Q: What does LAK + Landauer transport give for the hcp Ru (10-11)[1-210] symmetrical tilt grain boundary containing N (interstitial solute, areal density 7.6 nm⁻²) (remark: the same calculation in r2SCAN missed its lab check on pure metals' clean boundaries)?
A: The specific resistance added to the clean boundary's is 0.529 fΩ m², the specific resistance is 0.816 fΩ m², the mean electron reflection probability is 57.1 % and the Landauer conductance per area is 0.6991 ×10¹⁵ S/m².

Q: What does r2SCAN + Landauer transport give for bcc Mo Σ23 asymmetric GB (40.5°, (5 -14 3)/(-5 -13 6)) with an interstitial C atom (site 25 of 82, sorted from most to least stable with an ML potential, 0.66 solute atoms nm⁻²) (remark: this method missed its lab check on pure metals' clean boundaries)?
A: The specific resistance added to the clean boundary's is 0.070 fΩ m², the specific resistance is 0.998 fΩ m², the mean electron reflection probability (incident from the (5 -14 3) grain) is 55.2 %, the mean electron reflection probability (incident from the (-5 -13 6) grain) is 54.5 % and the Landauer conductance per area is 0.5497 ×10¹⁵ S/m².

Q: What does LAK + Landauer transport give for Al-site Ru in the Σ5 (310)/[001] symmetric tilt GB of NiAl with the CsCl structure (solute concentration per unit boundary area: 1.29 nm⁻²) (remark: the same calculation in r2SCAN missed its lab check on pure metals' clean boundaries; may not be converged)?
A: The specific resistance added to the clean boundary's is 0.188 fΩ m², the specific resistance is 0.783 fΩ m², the mean electron reflection probability is 43.9 % and the Landauer conductance per area is 0.5602 ×10¹⁵ S/m².

Q: What does r2SCAN + Landauer transport give for Sc at the Σ11 (113)[1-10] STGB of Cu (fcc) (dopant on Cu site, 1.18 dopant atoms/nm²) (remark: this method missed its lab check on pure metals' clean boundaries; may not be converged)?
A: The specific resistance added to the clean boundary's is 0.0966 fΩ m², the specific resistance is 0.162 fΩ m², the mean electron reflection probability is 15.5 % and the Landauer conductance per area is 0.9585 ×10¹⁵ S/m².